Simulation summary

When polar orthorhombic (Pca21) HfO₂ with Sc on 6.25% of the cation sites and H on 3.12% of the anion sites (fully relaxed Hf₃₀Sc₂O₆₂H₂ supercell, one special quasi-random structure) is calculated with r2SCAN+rVV10, the effective number of nearest neighbors of H is 3.0 and the mean bond length at H sites is 2.175 Å.